First-principles data

GdB6 [Pm-3m] / DFT-PBEsol / magnetic moment per atom 1.0 μB per atom
Fe3Co3S8 [R-3m], +3% biaxial strain in the (0001) plane / DFT-PBE (remark: doubtful) / magnetic moment per atom 0.3 μB per atom
PdPtNi [P3m1] / r²SCAN+rVV10 / magnetic moment per atom 0.6 μB per atom
La2FeNiGa4 [Amm2], +3.6% biaxial strain in the (001) plane / WC / magnetic moment per atom 0.3 μB per atom
Mn4Co4CN [P4/mmm] / DFT-PBE / magnetic moment per atom 1.4 μB per atom
CdNiO2 [R-3m], +1.2% biaxial strain in the (0001) plane / PBE+U / magnetic moment per atom 0.0 μB per atom
chromous iodide (CrI2) [P2_1], +4.5% biaxial strain in the (010) plane, other dimensions held / vdW-DF-C09 / magnetic moment per atom 0.0 μB per atom
FeCoMnNi [Pmmm], +1% uniaxial strain along [100] / DFT-PBE / magnetic moment per atom 1.1 μB per atom [expt.: unstrained FeCoMnNi (fcc, Fm-3m): saturation moment per atom = 0.19 μB (as-cast, not at 0 K)]
bismuth manganese trioxide (BiMnO3) [R3m] / AM05 / magnetic moment per atom 0.8 μB per atom [expt.: BiMnO3 (phase not stated): saturation moment per atom = 0.72 μB (polycrystal, bulk)]
nickel orthogermanate (Ni2GeO4) [Fd-3m], -0.75% biaxial strain in the (001) plane / DFT (LDA) / magnetic moment per atom 0.6 μB per atom
MgFeNi4O8 [F-43m] / DFT-r2SCAN / magnetic moment per atom 0.0 μB per atom
SbFeO3 [R3m] / vdW-DF-C09 (remark: not the ground state) / magnetic moment per atom 0.7 μB per atom
H12CrAs4Cl2I [C2/m] / DFT (LDA) / magnetic moment per atom 0.1 μB per atom
ZnMnSeS [P3m1], +1.6% biaxial strain in the (0001) plane / DFT-PBE / magnetic moment per atom 1.2 μB per atom
NiZnO2 [Cm] / DFT-PBE / magnetic moment per atom 0.0 μB per atom
hexagonal Mn3Ga [P63/mmc] / DFT-PBE (remark: not the ground state) / magnetic moment per atom 1.0 μB per atom [expt.: saturation moment per atom = 0.015 μB (Ni3Sn type (D0_19), 0 K, from saturation magnetization)]
TiTaO4 [P-4m2] / DFT-PBEsol / magnetic moment per atom 0.1 μB per atom
copper iron diselenide (CuFeSe2) [P-42m], +3% biaxial strain in the (001) plane, other dimensions held / DFT-PBEsol / magnetic moment per atom 0.0 μB per atom
MnTi2SnO6 [R3], -1% biaxial strain in the (0001) plane / DFT-PBEsol / magnetic moment per atom 0.5 μB per atom
VMoS2Se2 [P-6m2] / PBE+D3(BJ) / magnetic moment per atom 0.1 μB per atom
Mn2IrPd [C2/m], +2% biaxial strain in the (001) plane / PW91 / magnetic moment per atom 0.0 μB per atom
Cu2Mn2AsSb [P2_1/m], -3% uniaxial strain along [100] / DFT-PBE / magnetic moment per atom 1.2 μB per atom
Sr2IrCrO6 [P4/mmm] / PBE+U / magnetic moment per atom 0.0 μB per atom
CoPt2Ni [Pmmm] / DFT (LDA) / magnetic moment per atom 0.7 μB per atom